Simulation summary

[PBEsol] Mg4Pb (P-3m1): lowest optical phonon at the zone centre (negative if imaginary) = 44.14 cm⁻¹
[MACE-MPA-0+D3(BJ) (machine-learned potential)] Ga2Al4P3As3 (Pm): lowest optical phonon at the zone centre (negative if imaginary) = 67.71 cm⁻¹
[BLYP] CdBr2, nanosheet: lowest optical phonon at the zone centre (negative if imaginary) = 62.09 cm⁻¹
[SevenNet-0 (machine-learned potential)] KCaTa2O6 (Cmmm): lowest optical phonon at the zone centre (negative if imaginary) = -68.62 cm⁻¹
[PBEsol] BaSrPt (P4/nmm): lowest optical phonon at the zone centre (negative if imaginary) = 10.78 cm⁻¹
[PET-OMat-S (machine-learned potential)] Pb2Si7C (R3m): lowest optical phonon at the zone centre (negative if imaginary) = 34.08 cm⁻¹
[HSE12s] Mg5RhZn (P4/mmm): lowest optical phonon at the zone centre (negative if imaginary) = 98.96 cm⁻¹
[HSE06] Sc3Ir2Cd3 (P-62m): lowest optical phonon at the zone centre (negative if imaginary) = 71.07 cm⁻¹
[PBEsol] HfNbInC (P-3m1): lowest optical phonon at the zone centre (negative if imaginary) = 58.48 cm⁻¹
[Stillinger-Weber (force field)] Cd2ZnSe2Te (I-4m2): lowest optical phonon at the zone centre (negative if imaginary) = 69.59 cm⁻¹
[HSE06] W2Ta2C3 (C2/m): lowest optical phonon at the zone centre (negative if imaginary) = 115.2 cm⁻¹
[PET-OMAD-S (machine-learned potential)] Pd4Al3Ga3 (Pm), ordering with Pm symmetry, 61% of pairs unlike: lowest optical phonon at the zone centre (negative if imaginary) = 62.94 cm⁻¹